DFT results

C penetration TS at ScSi(010) (Sc-terminated), axes c < a < b, 1.7 C atoms/nm², between its most stable site up to 2.15 Å deep and that 2.15 to 4.3 Å deep
functional: rev-vdW-DF2
vibrational wavenumber of C in the frozen host (lower of two modes normal to the path): 577 1/cm
higher of the two C vibrational frequencies perpendicular to the path (host atoms fixed): 807 1/cm